Calculated properties

Within DFT (r2SCAN), hexagonal LaSF in #194 is found to have a volumetric mass density of 4.47 g/cm³, an E_compound − E_competing phases of 107 meV/atom and a cohesive energy of 5.94 eV atom⁻¹. In experiments on LaSF (tetragonal PbFCl type, P4/nmm), the density is 5.54 g/cm³ (X-ray density).